Q: What does r2SCAN with HSE06 band edges give for Rh_Zn in ZnInGaO₄ (space group R3m, No. 160) (remark: such peaks were too low in GaN)?
A: The peak emission energy Eem for electron capture at charge +2 (if radiative) is 0.71 eV.

Q: What does r2SCAN+rVV10//rev-vdW-DF2 give for the reaction CoH(PF3)4(g) + 1/2 Si2H6(g) → CoSi(s) + 4 PF3(g) + 2 H2(g) (remark: this method missed its lab check, putting depositions too far uphill)?
A: The electronic energy of reaction is 1.59 eV, the reaction Gibbs energy at 200 °C with all gaseous species at partial pressures of 1 bar is -1.81 eV, the reaction Gibbs energy at 300 °C with all gaseous species at partial pressures of 1 bar is -2.45 eV and the reaction Gibbs energy at 400 °C with all gaseous species at partial pressures of 1 bar is -3.07 eV.

Q: What does a mean-field microkinetic model on rev-vdW-DF2 (worse than guessing on published processes) give for thermal TiAl ALD on the Al-terminated (110) face of γ-TiAl with TiCl₄ as the first reactant, Al(CH₃)₂Cl as the second and H₂ as the third (doses: 10 Pa for 2 s then 100 Pa for 10 s then 100 Pa for 10 s, with 5 s purges) (remark: this model missed its lab check; saturation is unsure, as dense layers rebuild the surface; no growth of TiAl, with solid C favoured; that may be false, as this functional puts deposition too far uphill)?
A: The net growth per cycle (GPC) of Al at 400 °C is 0.00 atoms/nm² and the net growth per cycle (GPC) of Ti at 400 °C is 0.00 atoms/nm².

Task: estimate the RPBE on rescaled rev-vdW-DF2 geometries result for Cu in place of one Ni atom in the top plane of the Ni-terminated δ-Ni2Si(100) surface (axes b < a < c) (remark: the same calculation in rev-vdW-DF2 missed its lab check on pure metals; the clean slab may be magnetic).
Answer: energy to replace one nickel atom with copper, using solid copper and ferromagnetic solid nickel as reservoirs 0.15 eV

Task: estimate the r2SCAN+rVV10 result for (allyl)(cyclopentadienyl)palladium adsorbed on hydroxylated α-Al2O3(0001), with 15.3 bridging OH per nm² (coverage 0.73 per nm², intact).
Answer: shortest nonbonded Pd···H distance between adsorbate Pd and surface H 2.70 Å, maximum change in Pd–C bond length upon adsorption -0.090 Å and largest adsorption-induced change in C-C bond length -0.029 Å

Task: estimate the PBE0-D3(BJ) on r2SCAN+rVV10 geometries result for the reaction Si-H + HF → Si-F + H2 of one molecule with one Si-H bond in silicon-rich hydrogenated amorphous silicon nitride (SiN:H) with 13% H (modelled as Si52N56H16) (at one 1.49 Å bond picked for a low product, with the attacked Si bonded to 1 H and 3 N, and the leaving H to 1 Si) (remark: the glass is a bond-switching model).
Answer: calculated zone-center band gap of the bare supercell before adding the molecule 3.99 eV, calculated cell bandgap at the Γ point with the molecule adjacent, prior to reaction 4.11 eV, calculated HOMO–LUMO gap of the transition-state cell at Γ 3.99 eV and calculated band gap Eg of the simulation cell (Γ point, product) 3.98 eV

Task: estimate the r2SCAN+rVV10//rev-vdW-DF2 result for a PhEt overlayer on Mo(111) (1.55 nm² cell, PhEt: ethylbenzene) (remark: not checked against measurements; lies above a mixture of thinner and denser layers in rev-vdW-DF2).
Answer: integral adsorption energy per adsorbate at 1.3 nm⁻² (negative if bound) -2.44 eV

Task: estimate the one-shot HSE06 on r2SCAN+rVV10 orbitals and geometries result for a suspended 4-cation-layer-thick TiO₂ membrane cut parallel to the (101) plane of anatase (I41/amd) (2×1 cell, with 4 H2O taken up on each face per 39 Å² cell) (remark: the same calculation in r2SCAN+rVV10 missed its lab check).
Answer: specific surface energy (mean of both faces, relative to the crystal and free H2O at 0 K) -0.52 J m-2 and integral adsorption energy per H₂O, starting from the uncovered film (negative for exothermic uptake) -0.664 eV

Task: estimate the GGA-PBEsol result for perovskite KTaO3 ((001) film at -1% biaxial strain, space group P4mm, pseudocubic axes a ≤ b, single domain at 0 K and fixed strain) (remark: the same calculation in r2SCAN+rVV10 missed its lab check; functionals disagree on how polar it is; seems to include a switch that may be irreversible; the cell is polar, so this may be a frozen ferroelectric's response; the soft mode is very sensitive to the pseudopotentials).
Answer: effective dielectric constant perpendicular to the film plane over a ±1 MV/cm field range 233, out-of-plane induced polarization at 1 MV/cm (stiffer sense) 5.26 μC cm⁻² and volumetric energy storage density (ESD) at 1 MV/cm across the film thickness in the stiffer bias polarity 2.31 J/cm³

Task: estimate the r²SCAN result for β-WB (r2SCAN structure, axes c < a < b).
Answer: areal ballistic conductance for transport normal to the (001) plane 1.23 ×10¹⁵ S/m², areal ballistic conductance for transport normal to the (100) plane 0.925 ×10¹⁵ S/m², areal ballistic conductance for transport normal to the (010) plane 0.984 ×10¹⁵ S/m², areal ballistic conductance for transport normal to the (110) plane 0.945 ×10¹⁵ S/m², areal ballistic conductance for transport normal to the (101) plane 1.06 ×10¹⁵ S/m² and areal ballistic conductance for transport normal to the (011) plane 1.19 ×10¹⁵ S/m²

Q: What does PBEsol on rescaled r2SCAN geometries give for Oᵢ in Mo₃Si (space group Pm3̄n, No. 223) (most stable site, O taken from H2O with release of H2) (remark: not checked against measurements)?
A: The solution energy without ZPE correction is 3.17 eV and the dissolution energy with r2SCAN zero-point correction is 2.98 eV.

Task: estimate the RPBE//rev-vdW-DF2 result for the reaction TiI4* + SiI3* → TiI3* + SiI4* on Si-terminated TiSi(210) (axes b < c < a) (remark: an adsorbate has partly split; close to its periodic image, so may depend on the cell's size; a lower path, on which other bonds change too, may exist; a much lower path may exist).
Answer: activation energy relative to the separately adsorbed reactants 1.96 eV

Q: What does PBE0-D3(BJ)//ωB97X-D3(BJ) give for the gas-phase dissociative ionization e⁻ + SiEt3Cl → SiEt3 + Cl⁺ + 2 e⁻ (remark: not checked against measurements)?
A: The reaction threshold energy from thermochemistry at 0 K is 17.95 eV.

Task: estimate the r2SCAN+rVV10//PBE0-D3(BJ) result for the gas-phase reaction MoCl4 → MoCl3 + Cl.
Answer: ΔHr(T = 298 K) 359.7 kJ/mol

Task: estimate the LAK + Boltzmann transport with a constant mean free path result for η-TiNi3 (space group P63/mmc) (r2SCAN structure) (remark: not checked against measurements).
Answer: orbital magnetoresistance with the field perpendicular to the current (three-axis average, field × mean free path = 100 T nm) 0.92 %, orbital magnetoresistance with the field perpendicular to the current (three-axis average, field × mean free path = 1000 T nm) 51 %, longitudinal orbital MR (three-axis average, field × mean free path = 100 T nm) 0.12 % and longitudinal orbital MR (three-axis average, field × mean free path = 1000 T nm) 2.9 %

Task: estimate the rev-vdW-DF2//r2SCAN+rVV10 result for the reaction Hacac → C5H7O2* + H* (by C-H scission; Hacac = acetylacetone (enol)) on Cu(111) (clean surface) (0.88 nm² cell) (remark: r2SCAN+rVV10 missed its lab check on barriers).
Answer: barrier height measured from the adsorbed state 1.07 eV and ETS relative to the separated reactants 0.54 eV

Q: What does DD-RSH-CAM give for W_Al in AlSb?
A: The shortest W–Sb bond length, q = +1 is 2.67 Å, the off-centre displacement of the W atom at charge +1 is 0.09 Å, the shortest W–Sb bond length, q = 0 is 2.69 Å, the off-centre displacement of the W atom at charge 0 is 0.08 Å, the shortest W–Sb bond length, q = -1 is 2.70 Å and the off-centre displacement of the W atom at charge -1 is 0.03 Å.

Task: estimate the transition-state theory on rev-vdW-DF2//r2SCAN+rVV10 result for the reaction O-[C5H13O2Si]* + HfCp(NMe2)3 → O-Hf(C5H5)(NMe2)2* + [C5H13O2Si]NMe2 (HfCp(NMe2)3 = (cyclopentadienyl)tris(dimethylamido)hafnium) at a full inhibitor layer of trimethoxy(propyl)silane (bound by Si(nPr)(OMe)3 + H* → SiC5H13O2* + CH4O; 2.8 per nm²), less one molecule per cell, on amorphous SiO₂ with 4.1 OH/nm² (1.45 nm² cell, gas at 10 Pa) (remark: not checked against measurements; an unconfirmed saddle; one patch of a glass that a learned potential made; the slab has a lower form; with estimated vibrations).
Answer: log10(k/s⁻¹) from the adsorbed state at 250 °C -16.4

Task: estimate the rev-vdW-DF2 result for C₂H₆(ads) on Si-terminated TiSi₂(111), C54 phase (remark: this method missed its lab check on binding energies).
Answer: Gibbs adsorption energy within the harmonic approximation at 200 °C and 10 Pa 0.73 eV, Gibbs adsorption energy within the harmonic approximation at 300 °C and 10 Pa 0.91 eV and Gibbs adsorption energy within the harmonic approximation at 400 °C and 10 Pa 1.09 eV

Task: estimate the r2SCAN on r2SCAN+rVV10 geometries result for a surface Cl atom (bonded to Hf of the adsorbate; 2.1 Å above the adsorbate-free surface's top heavy atom) beside reacted HfF4 (turned into ClF4Hf (with Cl from the slab, on Si)) on silicon (100) surface in the 2×1 reconstruction with one chlorine atom bonded to each dimer atom (coverage 0.85 per nm²) (remark: other products may be lower).
Answer: Cl Bader charge (ground state) -0.61 e and final-state partial charge on Cl from Bader analysis, including the charge of the core hole 0.12 e

Q: What does rev-vdW-DF2//r2SCAN+rVV10 give for SiCl4 adsorbed on GaAs(100)-(2×2), ending in As-S pairs (coverage 0.78 per nm², intact) (remark: not checked against measurements)?
A: The E_slab+ads − E_slab − E_ads,free is -0.46 eV.

Q: What does HSE give for W on Al's site in a stack of amorphous Al2O3 between W(110) electrodes with 6.2 more O per nm² (2.4 Å from the electrode's outer plane at interface 1, at a site bonded to 4 O, 8.8×10¹³ per cm²) (remark: one site in one model; includes another atom's leaving its site)?
A: The number of electrons donated to the metal gate by the defect, Bader partitioning is 0.43 and the net Bader charge of the W atom is 1.99 e.

Task: estimate the TASK result for a Si dangling bond (backed by two O and one Ge) near the interface of SiO2 on Ge(001) (1.1 Å into the amorphous SiO2 from interface 2) (remark: one site in one model; one charge is only metastable; the same calculation in HSE06 missed its lab check).
Answer: energy of the +1/-1 charge transition level above the valence-band maximum of germanium 0.87 eV

Q: What does HSE06-D3(BJ)//r2SCAN+rVV10 give for the reaction ZrBr3* + F* + SiBr4(g) → ZrBr4* + SiFBr3(g) at a top Zr atom (originally bonded to 6 F) on β-ZrF4(100) (1.54 nm² cell) (remark: not checked against measurements; a state may be metastable)?
A: The reaction energy for uptake of the ligand is 0.43 eV.